Simulation summary

According to HSE06, a (111) slab of Ca6Mg2O in Fm-3m (film thickness 11.7 Å) has a work function Φ of 3.34 eV.